At the DFT (PBE) level, a (100)-oriented surface of ordered Ga$_{0.2}$Al$_{0.8}$P [I-4] (d$_{slab}$ = 13.0 Å) shows an ionization energy of 5.54 eV.
According to DFT (PBE), the (11-20) surface of GaAl2Sb3 [P3m1] (4.4 Å film) has an ionization energy of 5.02 eV.
According to r²SCAN+D3(BJ), a nanosheet of CNH$_6$F [R3m] (2-layer slab) (remark: doubtful) has an ionization energy of 8.15 eV.
At the r2SCAN meta-GGA level, a (11-20)-oriented surface of Hg$_2$Mg$_2$S$_3$Se [R3m] (d$_{slab}$ = 8.4 Å) shows an ionization energy of 6.26 eV.